compound, space group, system, functional, result
KBPO4F, "Cc, No. 9", -, DFT-r2SCAN, elastic stiffness C11 86.6 GPa; elastic stiffness C12 33.0 GPa; elastic stiffness C13 17.3 GPa; elastic stiffness C22 129 GPa; elastic stiffness C23 16.2 GPa; elastic stiffness C33 51.6 GPa
Cr, "Pm-3n, No. 223", at 600 K, DFT-r2SCAN, 3rd-order/2nd-order force ratio in percent for thermal displacements with classical statistics 13; percentage contribution of four-phonon processes to the scattering of heat-carrying phonons 17; percent of lattice heat conduction due to interband phonon tunneling 2